First-principles data

Q: What does DFT-HSE06 give for Cu2GaAlS3Se in P1, No. 1?
A: The electron effective mass is 0.21 electron masses.

Q: What does DFT-HSE06 give for SnPbSi6 in P-42m, No. 111?
A: The electron effective mass is 0.19 electron masses.

Task: estimate the DFT-r2SCAN result for MgZn6O7 in Imm2.
Answer: electron effective mass 0.22 electron masses

Q: What does DFT-PBEsol give for Na2CuAsS4 in I-42m, No. 121 (remark: doubtful)?
A: The electron effective mass is 0.49 electron masses.